DFT results

At the rev-vdW-DF2 level, IrCl on Ir(111) with 7.8 preadsorbed CO per nm² (1.03 nm² cell) (remark: the layer rearranges into a higher form than its reference, and a lower one may exist) shows a shortest bond from adsorbate Ir to surface Ir of 2.46 Å and a Ir-Cl bond length within the adsorbate of 2.19 Å.